According to r2SCAN, KVP2S7 (C2) has a rms displacement along one axis at 298 K (K) of 0.266 Å, a rms displacement along one axis at 298 K (V) of 0.121 Å, a rms displacement along one axis at 298 K (P) of 0.117 Å and a rms displacement along one axis at 298 K (S) of 0.145 Å.
According to r2SCAN+rVV10, cristobalite-like GeSe2 (I-42d) has a rms displacement along one axis at 298 K (Ge) of 0.107 Å and a rms displacement along one axis at 298 K (Se) of 0.123 Å.
At the r2SCAN+U level, V5CoO12 (P1) shows a rms displacement along one axis at 298 K (Co) of 0.087 Å, a rms displacement along one axis at 298 K (V) of 0.085 Å and a rms displacement along one axis at 298 K (O) of 0.116 Å.
According to r2SCAN+rVV10, In2Se3 (Cc) has a rms displacement along one axis at 298 K (In) of 0.127 Å and a rms displacement along one axis at 298 K (Se) of 0.130 Å.
At the r2SCAN level, RuBiO4 (Pc) shows a rms displacement along one axis at 298 K (Bi) of 0.090 Å, a rms displacement along one axis at 298 K (Ru) of 0.062 Å and a rms displacement along one axis at 298 K (O) of 0.092 Å.
According to r2SCAN+rVV10, SnP2Se6 (R3) has a rms displacement along one axis at 298 K (Sn) of 0.113 Å, a rms displacement along one axis at 298 K (P) of 0.104 Å and a rms displacement along one axis at 298 K (Se) of 0.124 Å.
According to r2SCAN, RuPdF6 (R-3) has a rms displacement along one axis at 298 K (Pd) of 0.093 Å, a rms displacement along one axis at 298 K (Ru) of 0.086 Å and a rms displacement along one axis at 298 K (F) of 0.122 Å.
According to r2SCAN+U, VCrY2O8 (F222) has a rms displacement along one axis at 298 K (Y) of 0.069 Å, a rms displacement along one axis at 298 K (Cr) of 0.067 Å, a rms displacement along one axis at 298 K (V) of 0.065 Å and a rms displacement along one axis at 298 K (O) of 0.095 Å.
According to r2SCAN, Ti3GeO8 (C222) has a rms displacement along one axis at 298 K (Ti) of 0.063 Å, a rms displacement along one axis at 298 K (Ge) of 0.059 Å and a rms displacement along one axis at 298 K (O) of 0.077 Å.
According to r2SCAN, SnP2O7 (P21/c) has a rms displacement along one axis at 298 K (Sn) of 0.069 Å, a rms displacement along one axis at 298 K (P) of 0.071 Å and a rms displacement along one axis at 298 K (O) of 0.101 Å.
At the r2SCAN level, wurtz-kesterite FeAg2SiS4 shows a rms displacement along one axis at 298 K (Ag) of 0.167 Å, a rms displacement along one axis at 298 K (Fe) of 0.116 Å, a rms displacement along one axis at 298 K (Si) of 0.099 Å and a rms displacement along one axis at 298 K (S) of 0.116 Å.
According to r2SCAN+rVV10, CrTeS (P3m1) has a rms displacement along one axis at 298 K (Cr) of 0.094 Å, a rms displacement along one axis at 298 K (Te) of 0.101 Å and a rms displacement along one axis at 298 K (S) of 0.096 Å.